compound & symmetry & case & method & remark & isotropic ¹⁷⁷Hf hyperfine coupling a [MHz] & axial ¹⁷⁷Hf hyperfine coupling b (A∥ = a + 2b) [MHz] \\
\hline
HfO2 & Pca21 & La on Hf's site next to Si on Hf's site, charge 0, spin 1/2, about C1 symmetry, nucleus: Hf with 7 O at 2.06 to 2.20 Å, 2.14 Å from the atom with the most spin & HSE06 & a lower, rearranged state exists; the electron may be partly the host's own; the isotropic part lacks core polarization & -14.0 & -0.55 \\